When a Mo atom (in Cl2MoO; bonded to O and 2 Cl, and to 2 O of the surface) of the adsorbed product of the step O-H* + O-MoOCl3* → (O)2MoOCl2* + HCl (earlier: MoOCl4 binds at O-H and loses Cl as HCl) on am-SiO2 with a surface OH concentration of 4.1 per nm² (adsorbed at an areal density of 0.69/nm²) is calculated with PBEsol ΔSCF on r²SCAN+rVV10 geometries (remark: its lab check passed, but had no case like this; one small patch, and a learned potential made the glass; the surface is metastable, as it has a lower form; its calibration, in a metal, may not carry over; the product may have lower forms; less sure, as electrons probably drifted into a level that the hole pulls down; functionals disagree widely; less sure for a transition metal in a compound), the core-level Mo 3d5/2 binding energy (from the vacuum level of the adsorbate-free surface, calibrated to one measured line) is 238.80 eV.
We ran r²SCAN molecular dynamics on the recoil ejection of SiH from the surface of Si(100)-(2×1), with one H on each dimer atom (kick 25° from the outward normal at a random open azimuth to the group SiH as a whole, which has 3 Si-Si bonds to the surface and whose Si lies 1.39 Å below the highest atom, 1.18 nm² cell at 0 K, one trajectory after a recoil of 9.44 eV) and found that its kinetic energy of the SiH along the normal (at 124.85 fs) is 0.19 eV, its kinetic energy of the SiH along the normal (at 175.49 fs) is 0.12 eV and its kinetic energy of the SiH along the normal (at 232.69 fs) is 0.17 eV.
When the reaction SiH3Cl(g) → SiH2Cl* + H* (dissociative adsorption; SiH2Cl goes to the Ge atom and H to the Si atom) at the two atoms of one dimer (bare Si and bare Ge) on clean Si(001)-2×1 (2.36 nm² cell) is calculated with transition-state theory on RPBE//r²SCAN+rVV10 (remark: r2SCAN+rVV10 missed its lab check on barriers), the log10 of the rate of crossing the barrier in s⁻¹ (from the gas at 1 Torr, per free site, 400 °C) is -1.5, the log10 of the rate of crossing the barrier in s⁻¹ (from the gas at 1 Torr, per free site, 600 °C) is -0.7, the log10 of the rate of crossing the barrier in s⁻¹ (from the gas at 1 Torr, per free site, 800 °C) is -0.2 and the log10 of the rate of crossing the barrier in s⁻¹ (from the gas at 1 Torr, per free site, 1000 °C) is 0.2.
When an O atom (bonded to 1 In, 1 Ga and 1 Zn; 3.21 Å from the defect) at an O vacancy holding one H (charge +1; as H on metal; the missing O was bonded to 2 Ga and 1 Zn; nearest metals Ga at 1.8 Å, Zn at 1.8 Å, Ga at 2.9 Å, Zn at 3.8 Å and Ga at 3.9 Å) in amorphous InGaZnO4 is calculated with r2SCAN (remark: such values missed their lab check; a learned potential made the glass), the quadrupole coupling C_Q of ¹⁷O is 5.06 MHz and the field-gradient asymmetry η is 0.23.
When a vacuum-separated HfO2 (011) slab containing 8 cation planes and constructed from the non-centrosymmetric orthorhombic structure (space group Pca2_1) (polar axis along c, 1×2 cell, F⁻ adsorption on the positive face and F-for-O substitution on the negative face, 3 of each per 74 Å² cell) is calculated with r²SCAN on r²SCAN+rVV10 geometries (remark: not checked against measurements; it may have no barrier to the lower form; only metastable), the vacuum level at the polarization's positive face minus that at its negative face is 0.61 eV.
We ran RPBE ΔSCF on r²SCAN+rVV10 geometries on a surface Ru atom (bonded to O and 9 Ru, and to Cl of the adsorbate; 1.1 Å below the adsorbate-free surface's top heavy atom; one of 2 alike) beside reacted HCl (split into Cl (on Ru) and H (on Ru)) on Ru(0001), with a quarter layer of O in hcp hollows (2×2) (coverage 0.99 per nm²) (remark: other products may be lower) and found that its core-level Ru 3d5/2 binding energy (from the Fermi level, calibrated to one measured line) is 280.11 eV and its core-level Ru 3d5/2 binding-energy shift (relative to the substrate's own line) is 0.11 eV.
When a Ge atom (bonded to 4 Cl, and to N of the surface) of intact adsorbed GeCl4 on β-Si3N4(0001) with 6.0 NH2 and 6.0 NH per nm² (coverage 0.67 per nm²) is calculated with r²SCAN on r²SCAN+rVV10 geometries (remark: a bond of the surface opens), the Bader charge of Ge (ground state) is 1.98 e, the Bader charge of Ge (with the core hole, counting its charge) is 1.99 e and the adsorbate's gain of Bader electrons with the core hole (which overstates the charge transfer) is 0.27.
We ran r2SCAN on polar orthorhombic (Pca21) HfO2 with Ce on 6.25% of the cation sites ((111) film at -1% biaxial strain, one quasi-random Hf30Ce2O64 cell, single domain, axis 1 the long one and 3 along the polarization as counted from fluorite) (remark: not checked against measurements) and found that its elastic constant C44 is 95 GPa, its elastic constant C55 is 92 GPa and its elastic constant C66 is 133 GPa.